Relaxed structures from a DFT study of the etch step CH3F(g) → CH3 (on 3 Ti) + F (on 3 Ti) (CH3F breaking its C-F bond) on bare TiN(111), ending in Ti

They can include metastable forms and reference structures, such as a clean host or a free molecule. Learned potentials proposed many of the starting structures, and made any amorphous part.

A slab (N36O12Ti48, net moment 9.3 μB), relaxed in r2SCAN+rVV10 with the first 48 atoms held:
96
Lattice="10.3475 0 0 -5.1737 8.9612 0 0 0 25" pbc="T T F"
O 1.725 0 6
O 6.898 0 6
O -0.862 1.494 6
O 4.311 1.494 6
O 1.725 2.987 6
O 6.898 2.987 6
O -0.862 4.481 6
O 4.311 4.481 6
O -3.449 5.974 6
O 1.725 5.974 6
O -0.862 7.468 6
O 4.312 7.468 6
Ti 3.449 0 6.95
Ti 8.623 0 6.95
Ti 0.862 1.494 6.95
Ti 6.036 1.494 6.95
Ti -1.725 2.987 6.95
Ti 3.449 2.987 6.95
Ti 0.862 4.481 6.95
Ti 6.036 4.481 6.95
Ti -1.725 5.974 6.95
Ti 3.449 5.974 6.95
Ti -4.311 7.468 6.95
Ti 0.862 7.468 6.95
N 0 0 8.169
N 5.174 0 8.169
N 2.587 1.494 8.169
N 7.761 1.494 8.169
N 0 2.987 8.169
N 5.174 2.987 8.169
N -2.587 4.481 8.169
N 2.587 4.481 8.169
N 0 5.974 8.169
N 5.174 5.974 8.169
N -2.587 7.468 8.169
N 2.587 7.468 8.169
Ti 1.725 0 9.389
Ti 6.898 0 9.389
Ti -0.862 1.494 9.389
Ti 4.311 1.494 9.389
Ti 1.725 2.987 9.389
Ti 6.898 2.987 9.389
Ti -0.862 4.481 9.389
Ti 4.311 4.481 9.389
Ti -3.449 5.974 9.389
Ti 1.725 5.974 9.389
Ti -0.862 7.468 9.389
Ti 4.312 7.468 9.389
N 3.449 0 10.628
N 8.623 0 10.627
N 0.862 1.493 10.626
N 6.036 1.493 10.628
N -1.725 2.987 10.628
N 3.449 2.987 10.626
N 0.862 4.481 10.629
N 6.036 4.48 10.626
N -1.725 5.974 10.626
N 3.449 5.975 10.627
N -4.312 7.467 10.628
N 0.862 7.467 10.627
Ti 0 0 11.865
Ti 2.586 1.494 11.865
Ti 7.761 1.492 11.866
Ti 0 2.986 11.865
Ti 5.172 2.987 11.866
Ti 2.587 4.479 11.865
Ti 7.759 4.48 11.866
Ti -0.001 5.974 11.865
Ti 5.173 5.972 11.866
Ti -2.587 7.466 11.866
Ti 2.587 7.468 11.864
Ti 0 8.959 11.865
N 1.724 0 13.082
N 6.898 0 13.083
N -0.862 1.493 13.084
N 4.312 1.493 13.082
N 1.724 2.988 13.082
N 6.898 2.987 13.083
N -0.863 4.48 13.082
N 4.311 4.48 13.085
N -3.449 5.974 13.084
N 1.725 5.974 13.081
N -0.863 7.468 13.084
N 4.311 7.468 13.082
Ti 3.449 0.001 14.208
Ti 8.623 0 14.208
Ti 0.863 1.494 14.208
Ti 6.036 1.493 14.208
Ti -1.725 2.986 14.208
Ti 3.449 2.987 14.208
Ti 0.863 4.481 14.207
Ti 6.036 4.482 14.21
Ti -1.724 5.974 14.208
Ti 3.45 5.974 14.207
Ti 0.862 7.467 14.207
Ti 6.035 7.468 14.208

A slab (CFH3N36O12Ti48, net moment 9.1 μB), relaxed in r2SCAN+rVV10 with the first 48 atoms held:
101
Lattice="10.3475 0 0 -5.1737 8.9612 0 0 0 25" pbc="T T F"
O 1.725 0 6
O 6.898 0 6
O -0.862 1.494 6
O 4.311 1.494 6
O 1.725 2.987 6
O 6.898 2.987 6
O -0.862 4.481 6
O 4.311 4.481 6
O -3.449 5.974 6
O 1.725 5.974 6
O -0.862 7.468 6
O 4.312 7.468 6
Ti 3.449 0 6.95
Ti 8.623 0 6.95
Ti 0.862 1.494 6.95
Ti 6.036 1.494 6.95
Ti -1.725 2.987 6.95
Ti 3.449 2.987 6.95
Ti 0.862 4.481 6.95
Ti 6.036 4.481 6.95
Ti -1.725 5.974 6.95
Ti 3.449 5.974 6.95
Ti -4.311 7.468 6.95
Ti 0.862 7.468 6.95
N 0 0 8.169
N 5.174 0 8.169
N 2.587 1.494 8.169
N 7.761 1.494 8.169
N 0 2.987 8.169
N 5.174 2.987 8.169
N -2.587 4.481 8.169
N 2.587 4.481 8.169
N 0 5.974 8.169
N 5.174 5.974 8.169
N -2.587 7.468 8.169
N 2.587 7.468 8.169
Ti 1.725 0 9.389
Ti 6.898 0 9.389
Ti -0.862 1.494 9.389
Ti 4.311 1.494 9.389
Ti 1.725 2.987 9.389
Ti 6.898 2.987 9.389
Ti -0.862 4.481 9.389
Ti 4.311 4.481 9.389
Ti -3.449 5.974 9.389
Ti 1.725 5.974 9.389
Ti -0.862 7.468 9.389
Ti 4.312 7.468 9.389
N 8.625 0 10.627
N 0.861 1.492 10.627
N 6.036 1.493 10.625
N -1.726 2.988 10.626
N 3.449 2.986 10.626
N 0.862 4.481 10.625
N 6.035 4.482 10.628
N -1.726 5.976 10.629
N 3.452 5.974 10.627
N -4.311 7.467 10.631
N 0.863 7.467 10.626
N -1.726 8.959 10.628
Ti 2.588 1.494 11.862
Ti 7.76 1.494 11.861
Ti -0.002 2.987 11.863
Ti 5.172 2.986 11.864
Ti 2.587 4.479 11.861
Ti 7.761 4.478 11.863
Ti -0.001 5.975 11.862
Ti 5.178 5.979 11.876
Ti -2.594 7.467 11.879
Ti 2.584 7.466 11.862
Ti -5.17 8.954 11.874
Ti -0.001 8.959 11.862
N 6.897 0.001 13.077
N 4.312 1.494 13.078
N 9.484 1.492 13.078
N 1.726 2.989 13.077
N 6.899 2.985 13.08
N -0.862 4.479 13.079
N 4.311 4.481 13.081
N 1.722 5.973 13.078
N 6.895 5.978 13.098
N -0.862 7.468 13.084
N 4.317 7.467 13.09
N -3.452 8.957 13.095
Ti 3.457 0.009 14.202
Ti 8.615 0 14.197
Ti 0.861 1.505 14.196
Ti 6.036 1.493 14.205
Ti -1.721 2.985 14.206
Ti 3.451 2.988 14.207
Ti 0.862 4.479 14.204
Ti 6.035 4.468 14.202
Ti -1.716 5.967 14.201
Ti 3.439 5.975 14.197
Ti 0.868 7.468 14.206
Ti 6.031 7.471 14.282
F -4.182 7.386 16.495
H 0.199 0.068 17.399
H 4.338 7.559 17.376
C 5.343 7.949 17.523
H 5.782 7.626 18.463

A slab (CFH3N36O12Ti48, net moment 9.1 μB), relaxed in r2SCAN+rVV10 with the first 48 atoms held:
101
Lattice="10.3475 0 0 -5.1737 8.9612 0 0 0 25" pbc="T T F"
O 1.725 0 6
O 6.898 0 6
O -0.862 1.494 6
O 4.311 1.494 6
O 1.725 2.987 6
O 6.898 2.987 6
O -0.862 4.481 6
O 4.311 4.481 6
O -3.449 5.974 6
O 1.725 5.974 6
O -0.862 7.468 6
O 4.312 7.468 6
Ti 3.449 0 6.95
Ti 8.623 0 6.95
Ti 0.862 1.494 6.95
Ti 6.036 1.494 6.95
Ti -1.725 2.987 6.95
Ti 3.449 2.987 6.95
Ti 0.862 4.481 6.95
Ti 6.036 4.481 6.95
Ti -1.725 5.974 6.95
Ti 3.449 5.974 6.95
Ti -4.311 7.468 6.95
Ti 0.862 7.468 6.95
N 0 0 8.169
N 5.174 0 8.169
N 2.587 1.494 8.169
N 7.761 1.494 8.169
N 0 2.987 8.169
N 5.174 2.987 8.169
N -2.587 4.481 8.169
N 2.587 4.481 8.169
N 0 5.974 8.169
N 5.174 5.974 8.169
N -2.587 7.468 8.169
N 2.587 7.468 8.169
Ti 1.725 0 9.389
Ti 6.898 0 9.389
Ti -0.862 1.494 9.389
Ti 4.311 1.494 9.389
Ti 1.725 2.987 9.389
Ti 6.898 2.987 9.389
Ti -0.862 4.481 9.389
Ti 4.311 4.481 9.389
Ti -3.449 5.974 9.389
Ti 1.725 5.974 9.389
Ti -0.862 7.468 9.389
Ti 4.312 7.468 9.389
N 8.626 -0.001 10.627
N 0.862 1.492 10.628
N 6.036 1.493 10.625
N -1.726 2.988 10.626
N 3.448 2.986 10.626
N 0.862 4.481 10.625
N 6.035 4.482 10.627
N -1.727 5.976 10.629
N 3.452 5.974 10.627
N -4.311 7.468 10.631
N 0.863 7.467 10.626
N -1.726 8.959 10.629
Ti 2.588 1.494 11.863
Ti 7.761 1.494 11.861
Ti -0.002 2.986 11.863
Ti 5.172 2.986 11.862
Ti -2.586 4.479 11.863
Ti 2.587 4.478 11.861
Ti -0.002 5.976 11.863
Ti 5.178 5.978 11.875
Ti -2.594 7.466 11.878
Ti 2.584 7.467 11.861
Ti -5.17 8.955 11.875
Ti -0.001 8.959 11.863
N 6.896 0 13.077
N 4.312 1.494 13.079
N 9.484 1.492 13.079
N 1.726 2.988 13.079
N 6.9 2.986 13.078
N -0.862 4.479 13.079
N 4.311 4.481 13.078
N -3.452 5.978 13.098
N 1.723 5.973 13.077
N -0.862 7.468 13.084
N 4.317 7.468 13.09
N -3.452 8.957 13.097
Ti 3.458 0.007 14.202
Ti 8.614 0.002 14.196
Ti 0.859 1.505 14.201
Ti 6.037 1.494 14.204
Ti -1.722 2.984 14.206
Ti 3.452 2.99 14.206
Ti 0.862 4.481 14.204
Ti 6.032 4.468 14.199
Ti -1.715 5.967 14.202
Ti 3.441 5.972 14.196
Ti 0.868 7.468 14.208
Ti 6.028 7.468 14.282
F -4.163 7.457 16.491
H 4.653 6.451 17.377
H 4.542 8.246 17.398
C 5.193 7.384 17.521
H 5.743 7.407 18.457

A slab (CFH3N36O12Ti48, net moment 7.6 μB), relaxed in r2SCAN+rVV10 with the first 48 atoms held:
101
Lattice="10.3475 0 0 -5.1737 8.9612 0 0 0 25" pbc="T T F"
O 1.725 0 6
O 6.898 0 6
O -0.862 1.494 6
O 4.311 1.494 6
O 1.725 2.987 6
O 6.898 2.987 6
O -0.862 4.481 6
O 4.311 4.481 6
O -3.449 5.974 6
O 1.725 5.974 6
O -0.862 7.468 6
O 4.312 7.468 6
Ti 3.449 0 6.95
Ti 8.623 0 6.95
Ti 0.862 1.494 6.95
Ti 6.036 1.494 6.95
Ti -1.725 2.987 6.95
Ti 3.449 2.987 6.95
Ti 0.862 4.481 6.95
Ti 6.036 4.481 6.95
Ti -1.725 5.974 6.95
Ti 3.449 5.974 6.95
Ti -4.311 7.468 6.95
Ti 0.862 7.468 6.95
N 0 0 8.169
N 5.174 0 8.169
N 2.587 1.494 8.169
N 7.761 1.494 8.169
N 0 2.987 8.169
N 5.174 2.987 8.169
N -2.587 4.481 8.169
N 2.587 4.481 8.169
N 0 5.974 8.169
N 5.174 5.974 8.169
N -2.587 7.468 8.169
N 2.587 7.468 8.169
Ti 1.725 0 9.389
Ti 6.898 0 9.389
Ti -0.862 1.494 9.389
Ti 4.311 1.494 9.389
Ti 1.725 2.987 9.389
Ti 6.898 2.987 9.389
Ti -0.862 4.481 9.389
Ti 4.311 4.481 9.389
Ti -3.449 5.974 9.389
Ti 1.725 5.974 9.389
Ti -0.862 7.468 9.389
Ti 4.312 7.468 9.389
N 3.448 0 10.627
N 8.622 -0.001 10.63
N 0.863 1.492 10.627
N 6.037 1.493 10.627
N -1.725 2.988 10.626
N 3.449 2.987 10.63
N 0.862 4.481 10.627
N 6.036 4.479 10.626
N -1.724 5.973 10.629
N 3.449 5.973 10.626
N -4.311 7.468 10.627
N 0.863 7.467 10.626
Ti 0.004 -0.001 11.862
Ti 2.584 1.488 11.862
Ti 7.761 1.494 11.864
Ti -0.003 2.989 11.862
Ti 5.174 2.985 11.865
Ti 2.585 4.48 11.864
Ti 7.758 4.48 11.865
Ti 0 5.975 11.865
Ti 5.171 5.969 11.862
Ti -2.59 7.471 11.861
Ti 2.587 7.465 11.865
Ti 0.004 8.96 11.862
N 1.724 0 13.12
N 6.898 -0.001 13.081
N 4.311 1.494 13.078
N 9.485 1.493 13.079
N 1.725 2.986 13.078
N 6.898 2.987 13.093
N -0.863 4.481 13.081
N 4.311 4.48 13.081
N -3.449 5.974 13.079
N 1.724 5.973 13.094
N -0.863 7.467 13.079
N 4.311 7.468 13.078
Ti 3.477 0 14.203
Ti 8.62 -0.001 14.2
Ti 0.849 1.517 14.204
Ti 6.028 1.486 14.209
Ti -1.714 2.984 14.209
Ti 3.451 2.989 14.2
Ti 0.86 4.47 14.208
Ti 6.033 4.491 14.21
Ti -1.723 5.972 14.201
Ti 3.459 5.977 14.21
Ti 6.022 7.443 14.202
Ti 0.855 7.475 14.21
F 1.72 0.004 15.862
C -3.457 8.959 17.335
H 2.236 0.909 17.614
H -2.927 8.051 17.606
H -4.507 8.951 17.607
